* ZnO (space group P6_3mc) doped with 5.9×10²⁰ cm⁻³ of Lu replacing 1.39% of the Zn atoms, periodic array of neutral dopants, at the undoped r2SCAN lattice, no spin-orbit coupling: TASK on r2SCAN geometries (remark: not checked against measurements) EF relative to the CB edge (undoped host, rigid bands, equal number of added electrons) 0.789 eV, g(EF) of the undoped host in the rigid-band model at equal electron concentration 1.4e+21 per eV per cm³
* HfSiO4 in I41/amd, P on Si's site next to Ti on Hf's site, in its lowest form at each charge: HSE06 hybrid DFT (remark: the supercell may bias an open shell's anisotropy; not checked against measurements) slope of defect formation energy vs. (001) biaxial tensile strain, charge state -1, Fermi level at VBM -77 meV/%, rate of change of the formation energy with uniaxial-stress tensile strain along [100], q = -1, Fermi energy at the valence band edge, lowest value over orientations -44 meV/%, max. dE_f/dε over orientations (uniaxial stress ∥ [100], tensile ε > 0, q = -1, EF = E_VBM) -29 meV/%
* clean Rh(111) single-crystal surface, ordered monolayer of the phosphonic acid C8H19O3P (R-PO(OH)2 → RPO3H* + ½ H2, R = octyl), 3.22 molecules per nm², 1 per cell: rev-vdW-DF2 number of gauche dihedrals in the tail chains 0 per cell, average number of molecule–surface bonds 2 per molecule, average O(molecule)–Rh(surface) bond distance 2.12 angstrom
* a-InGaZnO (In:Ga:Zn = 10:1:1), In atom (with a share of the trapped electrons; neighbours O at 2.09, 2.12, 2.12 and 2.20 Å; nearest metal Ga at 2.81 Å; 2.05 Å from the defect) at an O vacancy with one H 2.5 Å away (charge -1; as H on metal; the missing O was bonded to 3 In and 1 Ga; the metals nearest to the vacant site are Ga at 1.6 Å, In at 2.1 Å, In at 2.2 Å, In at 2.4 Å and In at 3.6 Å): HSE06 ΔSCF on r2SCAN geometries (remark: not checked against measurements; a learned potential made the glass; the structure isn't a minimum in HSE06; metals trap two of the electrons, and in HSE06 such forms are almost never as stable as charge +1; without the cell's charged background, about 0.2 eV higher per unit of positive charge) In 3d chemical shift in binding energy, referenced to the average of all In sites in the defect-free film -0.18 eV
* Ir in Fm-3m, kink in the step along [1-10] on the (110) surface, unreconstructed, from the vicinal (10 11 -2) surface with kinks 10.8 Å apart and terraces 10.1 Å wide, mean over the Ir atoms with 11 neighbours within 3.25 Å: DFT (PBEsol) displacement u⊥ from the bulk lattice site (normal to the vicinal plane, positive outwards) 0.04 angstrom, mean bond-length relaxation (d − d_bulk)/d_bulk -0.3 %, centroid of the occupied d-projected DOS with respect to EF -3.69 eV
* interstitial hydrogen near the interface between Si3N4 and Si(111), 0.6 Å into the amorphous Si3N4 from interface 1, bonded to 1 N at charge +1, bonded to 1 Si at charge -1: HISS (remark: one site in one model; shallow levels aren't counted) q(EF = E_VBM), Si 1 e, stable charge state at the Si CBM -1 e
* tetragonal Nb4N3 in I4/mmm, oxygen diffusing interstitially, at rest O takes a site of N and pushes that atom out: RPBE on rescaled r2SCAN geometries (remark: not checked against measurements; the lowest interstitial has a host atom off its site, which may take a high barrier to reach; in the undisturbed crystal it would dissolve less, bind to vacancies more strongly and perhaps move faster; a lower path may have been missed; reaching this path from the most stable site may cost more) migration energy Em within the (001) plane excluding ZPE 3.15 eV, activation energy for migration in the (001) plane including r2SCAN zero-point energy 3.13 eV
* amorphous InZnO_x (In/Zn = 1/1), O atom (bonded to 2 In and 2 Zn; to 1 In and 2 Zn without the defect; 2.86 Å from the defect) at interstitial H (charge -1; as H on metal; nearest metals In at 1.8 Å, In at 1.9 Å, Zn at 2.9 Å, Zn at 3.0 Å and Zn at 3.2 Å): HSE06 on r2SCAN geometries (remark: such values missed their lab check; a learned potential made the glass; usually not the lowest form at this charge) C_Q (e²qQ/h) of ¹⁷O -1.31 MHz
* tetragonal strontium titanium trioxide in I4/mcm, magnesium-vacancy pair (MgTi–VO), charge +1, spin 1/2, on the O site with 4 Sr and 2 Ti at a mean 2.49 Å, about C1 symmetry, nucleus: Sr with 12 O at 2.63 to 2.93 Å, 2.89 Å from the atom with the most spin: DD-PBE0 on HSE06 geometries (remark: this charge is never the stable one; some of the distortion may be the host's own; the isotropic part lacks core polarization) strontium-87 Fermi-contact hyperfine coupling 2.83 MHz, axial part (A∥ − A_iso)/2 of the ⁸⁷Sr hyperfine interaction 0.18 MHz
* interstitial hydrogen near the interface between GeO2 and Ge(111), 1.2 Å into the amorphous GeO2 from interface 1, bonded to 1 O at charge +1, bonded to 1 O at charge -1, Fermi level at the VBM of Ge, against H2 molecules: HSE06 hybrid DFT (remark: one site in one model; the H stays a proton, with its electrons on the stack's own atoms; not checked against measurements) E^f (q = 0) 0.52 eV, E^f (q = -1) 0.96 eV
* a-InGaZnO (In:Ga:Zn = 2:1:2), Zn atom (bonded to 4 O; 3.76 Å from the defect) at an O vacancy (charge +2; the missing O was bonded to 2 In and 1 Ga; nearest metals Ga at 2.0 Å, In at 2.4 Å, In at 2.4 Å, Zn at 3.1 Å and Ga at 3.3 Å): r2SCAN meta-GGA (remark: not checked against measurements; a learned potential made the glass; without the cell's charged background, about 0.2 eV higher per unit of positive charge; with the core hole its sign may differ) initial-state Zn 1s core-level binding energy shift relative to the Zn average in the defect-free film 0.28 eV, change in the atom's initial-state Zn 1s binding energy on introducing the defect 0.01 eV
* monolayer Pb2STe in the SnS structure, Pb and S on top, Pb and Te at the bottom, in a form with no polar shift, on its own relaxed lattice: DFT (PBEsol) (remark: not checked against measurements) energy relative to the polar phase 31.45 meV per 4-atom cell
* bare CoSi2(111), ending in a Si-Co-Si trilayer, ordered monolayer of the phosphonic acid C18H39O3P (R-PO(OH)2 → RPO3H* + ½ H2, R = octadecyl), 4.1 molecules per nm², 2 per cell: rev-vdW-DF2 (remark: a proton has passed between the heads, so the equation gives their average form; includes a rearrangement of the surface) number of gauche dihedrals in the tail chains 0 per cell, average number of molecule–surface bonds 2 per molecule, average O(molecule)–Si(surface) bond distance 1.86 angstrom
* wurtzite GaN in P63mc, Be on Ga's site next to Zn on Ga's site, charge -1, spin 1/2, about C1 symmetry, nucleus: Ga with 4 N at 1.94 to 1.95 Å, 1.95 Å from the atom with the most spin: HSE06 hybrid DFT nuclear quadrupole coupling constant (NQCC) of gallium-69 6.54 MHz, EFG asymmetry parameter η 0.80, local spin population from Voronoi analysis -0.005 electrons, s-orbital spin population in the atom's PAW sphere -0.006 electrons, site-projected net spin of p character (PAW sphere) -0.010 electrons, integrated d spin density inside the atomic PAW sphere 0.009 electrons
* amorphous InGaO_x (In/Ga = 1/5), Ga atom (bonded to 5 O; 2.35 Å from the defect) at interstitial H (charge -1; as H on metal; nearest metals Ga at 1.6 Å, Ga at 2.3 Å, Ga at 2.4 Å, Ga at 2.8 Å and Ga at 3.0 Å): LAK on r2SCAN geometries (remark: such values missed their lab check; a learned potential made the glass; usually not the lowest form at this charge) ⁷¹Ga quadrupolar coupling constant C_Q 15.6 MHz
* hexagonal niobium disilicide in P6_222, vacancy-mediated migration of gold, on Si's site, paired with a vacancy of Si: optB86b-vdW on r2SCAN geometries (remark: not checked against measurements) Eb(solute–vacancy), with Eb > 0 for attraction 0.18 eV
* SiBrCH3(ads) → SiCH3(ads) + Br(ads) on C54-TiSi2(131) (Si/Ti termination, a < b < c): RPBE//rev-vdW-DF2 Ea from the adsorbed reactant 0.05 eV
* antipolar Pbca phase of Hf0.5Zr0.5O2 with Ba substituted on 6.25% of the cation sites and 3.12% of the O sites vacant for charge compensation, clamped to the polar phase's (111) plane at 0% biaxial strain, in its own lowest orientation, one quasi-random Hf15Zr15Ba2O62 cell: DFT-LDA (remark: not checked against measurements) shortest lattice parameter of the pseudocubic cell 4.968 angstrom, bpc (apc ≤ bpc ≤ cpc) 5.079 angstrom, longest pseudocubic lattice parameter 5.243 angstrom
* monoclinic indium gallium zinc oxide in P2/m, lithium-lithium pair (LiZn–LiZn), Ga and Zn ordered in rows, charge -1, spin 1/2, about Cs symmetry, nucleus: Ga with 4 O at 1.84 to 1.86 Å, 2.64 Å from the atom with the most spin: DD-PBE0 on HSE06 geometries (remark: the isotropic part lacks core polarization) Fermi contact term for ⁶⁹Ga -37.1 MHz, axial hyperfine coupling constant b of ⁶⁹Ga (with A∥ = a + 2b) -0.28 MHz
* reaction Ru(PhEt)(chd)* + O* → Ru(cyclo[C(CH2CH2)CHCHCHCHCH])(chd)* + OH* on Ru(10-15), PhEt: ethylbenzene, chd: 1,3-cyclohexadiene: harmonic transition-state theory on r2SCAN+rVV10//rev-vdW-DF2 (remark: the same calculation in rev-vdW-DF2 missed its lab check on barriers; a bond is so stretched that an adsorbate may be little more than its pieces) 300 °C reverse rate constant per site at unit coverages, log10(k/s⁻¹) 0.7
* bare AlN (11-20) surface, reaction GeH4(g) → GeH3* + H* (dissociative adsorption; GeH3 goes to the N atom and H to the Al atom) at two bonded surface atoms (bare Al and bare N), 1.07 nm² cell: r2SCAN+rVV10 (remark: its k-points omit Γ, so the gap may be too wide) ε_HOMO of the starting slab relative to the vacuum level -6.06 eV, slab LUMO energy relative to vacuum before the reaction step -2.03 eV
* orthorhombic dinickel silicide in Pnma, molybdenum diffusing interstitially, axes b < a < c: r2SCAN meta-GGA net Bader charge of the Mo atom in the transition state 0.40 e, Mo magnetic moment at the saddle point 0 Bohr magnetons, relaxation volume ΔV_rel at the transition state 27.9 Å3, closest Mo-Ni contact in the saddle-point configuration 2.25 angstrom, closest Mo-Si contact in the saddle-point configuration 2.29 angstrom
* a-InGaZnO (In:Ga:Zn = 2:3:1), Ga atom (bonded to 4 O at 1.84 to 1.95 Å), defect-free, quenched sample 6: r2SCAN meta-GGA (remark: such values missed their lab check; a learned potential made the glass) ⁷¹Ga quadrupolar coupling constant C_Q 17.4 MHz, EFG asymmetry parameter η 0.41
* diamond cubic elemental silicon, gold-oxygen pair (Au(Si)–O(i)), net spin 0 μB at charge +1 and 1 μB at charge 0: HISS (remark: such values missed their lab check) 0 K emission peak width (FWHM) for capture of a CBM electron by the +1 charge state 0.12 eV, emission FWHM at 0 K for hole capture in charge state 0 0.11 eV